Computed values

We ran r2SCAN+U+V (U and V by linear response) on monoclinic BaCuZnF7 in P2_1/c (element: Cu) and found that its largest moment of an atom by r2SCAN+U+V is 1.23 μB.